Calculated properties

At the r²SCAN+SOC level, B₄Co₂LaRu₂Y [C222] (+1.5% strain along [100], no Poisson relaxation) shows an electronic density of states near the Fermi level (within about 0.2 eV) of 0.236 states/eV per atom, a strain energy per atom of 3.128 meV atom⁻¹ and a uniaxial stress (tension positive) of 4.755 GPa.

At the DFT-r2SCAN level, Ge₂TaZn [P4/mmm] shows an electronic density of states near the Fermi level (within about 0.2 eV) of 0.420 states/eV per atom, a mean Fermi speed of 8.191 10⁵ m/s, a ħω_p (directional average) of 7.650 eV, a bare in-plane plasma frequency ωp,ab of 7.963 eV, a Drude plasma energy ħω_p along the c axis of 6.982 eV and a direction-averaged ρλ of 8.218 10⁻¹⁶ Ω m².

According to AM05, Al₄Ru₅Ta [P4/mmm] has an electronic density of states near the Fermi level (within about 0.2 eV) of 0.584 states/eV per atom.

At the DFT-r2SCAN level, vanadium nitride [P6̄2m] shows an electronic density of states near the Fermi level (within about 0.2 eV) of 0.292 states/eV per atom.